| formula | space group | case | method | remark | volume change per Ge atom relative to the pure host [Å3] |
|---|---|---|---|---|---|
| InP | F-43m | ordered alloy with Ge on 1 of 8 In sites, neutral In7GeP8 cell of symmetry F-43m | DFT-r2SCAN | good to about 1 Å³ | -5.1 |